Computed values

1. Ir8Ge in I4/mmm: DFT (PBEsol) cell volume per atom 14 Å3/atom